the reaction Ir(C2H4)2(acac)* → Ir(C2H4)2* + acac* on Ir(211) precovered with 1.6 acac per nm², 1.82 nm² cell, acac: acetylacetonate
functional: harmonic transition-state theory on rev-vdW-DF2
remark: this method missed its lab check on clean surfaces' barriers; the layer has a lower arrangement that the search missed; the layer rearranges into a higher form than its reference, and a lower one may exist; the search may have missed a lower arrangement of the layer; DFT didn't follow the whole path; may be too fast, as any rise to the separated fragments isn't counted
decadic logarithm of the forward rate coefficient in s⁻¹ at 200 °C: 8.6
decadic logarithm of the forward rate coefficient in s⁻¹ at 300 °C: 9.0
decadic logarithm of the forward rate coefficient in s⁻¹ at 400 °C: 9.3
decadic logarithm of the reactive sticking coefficient at 300 °C in the absence of blocking by the layer: 0.0

CHCHCCCHCHCC(a) → CCHCCCHCHCC(a) + H(a) on the Rh(100) facet
functional: harmonic transition-state theory on r2SCAN+rVV10//rev-vdW-DF2
remark: the same calculation in rev-vdW-DF2 missed its lab check on barriers
decadic logarithm of the forward rate coefficient in s⁻¹ at 200 °C: 7.3
decadic logarithm of the forward rate coefficient in s⁻¹ at 300 °C: 8.4
decadic logarithm of the forward rate coefficient in s⁻¹ at 400 °C: 9.1
log10 k_b (s⁻¹ per site, unit coverages) at 300 °C: 7.1

reaction Ru(Me-amd)2(CO)2* → Ru(Me-amd)2(CO)* + CO* on Ru(0001) precovered with 13.2 Al per nm², 1.59 nm² cell, Me-amd: N,N'-dimethylacetamidinate
functional: harmonic transition-state theory on RPBE//rev-vdW-DF2
remark: the surface itself rearranges; the search may have missed a lower arrangement of the layer; may be too fast, as any rise to the separated fragments isn't counted; the reactant is unbound in this method, so this means little
decadic logarithm of the forward rate coefficient in s⁻¹ at 200 °C: -18.3
decadic logarithm of the forward rate coefficient in s⁻¹ at 300 °C: -13.5
decadic logarithm of the forward rate coefficient in s⁻¹ at 400 °C: -10.1

the reaction MoO2(acac)2* + O* → MoO2(acac)* + CH3C(O)2CHC(CH3)O* on Mo(110) precovered with 4.6 O per nm², 1.75 nm² cell, acac: acetylacetonate
functional: harmonic transition-state theory on RPBE//rev-vdW-DF2
remark: the barrier may be too high, as the path starts above the reactants' lowest state; the path may rise further; only an estimate, as no saddle converged; may be too fast, as any rise to the separated fragments isn't counted
log10 of the forward rate constant in site⁻¹ s⁻¹ at 200 °C and unit coverages: -20.9
log10 of the forward rate constant in site⁻¹ s⁻¹ at 300 °C and unit coverages: -14.9
log10 of the forward rate constant in site⁻¹ s⁻¹ at 400 °C and unit coverages: -10.7